Calculated properties

With r²SCAN, we obtain for BaSr₄La [Amm2, orthorhombic] a mean atomic volume of 53.4 Å^3/atom.